Compound & System & Theory & Remark & Result \\
\hline
SiO$_2$ on Si(110) & Si dangling bond (backed by three Si, a centre of the Pb family) near the interface, 0.9 angstroms inside the silicon from interface 2 & HSE06 hybrid DFT & one site in one model; this method missed its lab check & Fermi-contact term A$_{iso}$ for Si-29, atom of highest spin density, q = 0 -220.5 MHz \\
an O vacancy near the interface of HfO2/SiO2 on Si(001) & 0.5 Å into the amorphous SiO2 from interface 2, the first interface of SiO2 with HfO2, at a site bonded to 2 Hf + 1 Si & HSE06 hybrid DFT & one site in one model; this method missed its lab check & Fermi-contact term A$_{iso}$ for Si-29, atom of highest spin density, q = +1 -636.7 MHz \\